compound; space group; case; method; remark; result
SiHF adsorbed on Si-terminated ZrSi2(021) (axes c < a < b); -; -; rev-vdW-DF2; -; "net Bader charge on the adsorbate -0.05 e; work function change on adsorption (one adsorbate per 0.92 nm²) 0.06 eV; highest harmonic wavenumber of the adsorbate 2100 cm-1"
Ge(100)-(2×1):H with one H bonded to each Ge of every dimer; -; "band of the C-H stretch of CH3 bonded to N (the higher in wavenumber of 2 such; 2 modes per cell) at the reacting site after the step Ge-H* + SiMe3(NMe2) → Ge-NMe2* + SiHMe3, simulation cell of 1.3 nm²"; GGA-PBEsol; the product may have lower forms; harmonic wavenumber (intensity-weighted mean) 2936 cm-1
indium nitride; P63mc; shear displacement of 1/3[1-100] across the (0001) slip plane, glide set, n = 10×10²⁰ cm⁻³; r²SCAN; -; slip vector length 2.048 Å
gold; Fm-3m; free-standing (110) slab, 3.06 nm thick,, 21 monolayers; r²SCAN; not checked against measurements; "excess energy over the bulk crystal (0 K) 0.077 eV/atom; excess energy per nominal surface area (0 K) 1.08 J/m²"